One impact of a neutral 25 eV Ne atom on adsorbate-free Mo(110) (normally incident on a substrate at 0 K, aimed 0.1 Å off the outermost molybdenum atom, along a line 0.10 Å from top-layer molybdenum and 1.47 Å from molybdenum 2.1 Å beneath the top, depths from the outermost substrate atom, negative on the vacuum side) was studied in r2SCAN molecular dynamics (remark: one trajectory, not a mean), where its kinetic energy of the target slab 28.7 fs into the simulation equals 11.40 eV, its kinetic energy of the target slab 34.7 fs into the simulation equals 8.98 eV, its kinetic energy of the target slab 40.8 fs into the simulation equals 6.61 eV, its kinetic energy of the target slab 81.3 fs into the simulation equals 3.83 eV and its kinetic energy of the target slab 290.6 fs into the simulation equals 4.36 eV.
Within r2SCAN+rVV10, W(CO)$_{6}$ on alpha-cristobalite SiO$_{2}$(101) bearing 4.9 surface Si-CH$_{3}$ groups per nm² (adsorbed without dissociation, 0.61/nm²) is found to have a minimum nonbonded C(ads)···H(surf) distance of 2.69 Å.
An In atom (bonded to 5 O; 3.19 Å from the defect) at an O vacancy holding one H (charge -1; as H on metal; the missing O was bonded to 3 Ga; nearest metals Ga at 1.6 Å, Ga at 2.1 Å, Ga at 2.9 Å, In at 3.1 Å and In at 3.4 Å) in amorphous In-Ga-O with In:Ga = 1:2 was studied in HSE06 on r2SCAN geometries (remark: such values missed their lab check, which had only other elements; a learned potential made the glass; metals trap two of the electrons, and in HSE06 such forms are almost never as stable as charge +1; includes a lasting rearrangement of the glass), where its QCC C_Q for In-115 equals 293 MHz.
the reaction cyclo[CH(Si)CHCHCHCH]* → (Cp)* + Si* on Mo/Si-terminated tetragonal MoSi2(110) was studied in rev-vdW-DF2 (remark: not checked against measurements), where its surface reaction energy ΔE, each adsorbate in its own cell equals -0.37 eV.
Within DFT-HSE06, an Ir substitutional on Zr in monoclinic zirconia (#14) (charge +1, spin 1, about C1 symmetry, nucleus: O with 1 Ir at 1.98 Å and 3 Zr at 2.22 to 2.39 Å, 1.98 Å from the atom with the most spin) (remark: the ground state is unsure) is found to have a local p-channel spin population (PAW-sphere projection) of 0.102 electrons.
B at a vacancy trap on the Ru sublattice of tetragonal ruthenium dioxide (RuO$_{2}$) (#136) (boron with 3 O in its first coordination shell) was studied in DFT-r2SCAN (remark: run without spin, though r2SCAN would give the crystal moments), where its smallest ħω of the three localized B modes in a rigid host lattice equals 73 meV, its second-lowest of the three local vibrational mode energies of B (host atoms fixed) equals 117 meV and its ħω_max of the three B modes (fixed host) equals 125 meV.
oxygen vacancy (V_O) in the vicinity of the HfO$_{2}$/GaN(0001) interface (HfO$_{2}$/GaN interface #1 (Ga-polar, (0001)), 3.3 Å on the amorphous HfO$_{2}$ side, bonded to 4 Hf) was studied in HISS (remark: one site in one model; one charge is only metastable; the glass itself may hold the carrier; the defect moves or rebonds away from this site; not converged with the cell's size; a lower structure may be missing; the same calculation in HSE06 missed its lab check), where its energy of the +2/-2 transition level relative to the valence-band edge of GaN equals 4.55 eV.
Mn_1 on clean TaC(100) was studied in rev-vdW-DF2 (remark: the same calculation in r2SCAN+rVV10 missed its lab check on metal adatoms), where its energy change on adsorbing an isolated atom on the surface (negative if bound) equals -2.217 eV.
the Y_Al substitution in the Mo(110)/amorphous Al$_{2}$O$_{3}$/Mo(110) sandwich containing 6.2 extra O per nm² (in the a-Al$_{2}$O$_{3}$ dielectric, 8.5 Å from the terminating plane of the electrode at interface 2, first shell of 4 O, density per area 8.9×10¹³ cm⁻²) was studied in DFT-r2SCAN (remark: one site in one model; the defect moves or rebonds away from this site; includes a wider rearrangement of the stack; not checked against measurements), where its formation energy at the electrode's Fermi level (against hcp Y and fcc Al) equals 0.00 eV.
polar Pca2₁ HfO$_{2}$ containing Lu on 6.25% of cation sites together with compensating O-site vacancies on 1.56% of O sites ((111) film, +2% biaxial strain, Hf$_{30}$Lu$_{2}$O$_{63}$ SQS cell, homogeneous polarization switching via Pbcm with O crossing the cation planes) was studied in DFT-PBEsol (remark: the same calculation in r2SCAN+rVV10 missed its lab check; real films switch at far lower fields), where its E$_{c}$,int from the path's maximum slope, forward direction equals 20.4 MV/cm and its homogeneous-switching coercive field from the path's steepest slope, backward equals 19.3 MV/cm.
A Ni substitutional on Zr in rhombohedral PZT 50/50 (Pb$_{2}$ZrTiO$_{6}$) (#160) was studied in DFT-HSE06 (remark: not converged with the cell's size; less sure for a partly filled d or f shell; the carriers may be the host's own; a charge may not be stable; the host's gap is unsure; this method missed its lab check), where its (-2/-3) thermodynamic transition level above the valence band edge equals 3.39 eV and its (-2/-3) thermodynamic transition level below the conduction band edge equals 0.53 eV.
Within DFT-r2SCAN, a Pt substitutional on Ga in gallium arsenide (GaAs) (ground-state configuration in each charge state) (remark: the spin is unsure) is found to have a defect relaxation volume in charge state +1 at E$_{F}$ = E$_{VBM}$ of -0.3 Å3, a relaxation volume of the defect with charge +1, electron chemical potential at the CBM of 17.5 Å3, a lowest (most negative or least positive) strain derivative of the formation energy among defect orientations, (001) biaxial tension, charge state +1, Fermi level at the valence band maximum of -57 meV/%, an upper bound over defect orientations of the formation energy change per unit tensile biaxial strain in the (001) plane, charge +1, Fermi level at VBM of 117 meV/%, a minimum ∂E$_{form}$/∂ε over orientations, uniaxial tension along [110] with lateral relaxation, charge state +1, Fermi level at E$_{v}$ of -28 meV/% and a maximum strain derivative of the defect formation energy over orientations, uniaxial tension along [110], charge state +1, Fermi level at the VBM of 58 meV/%.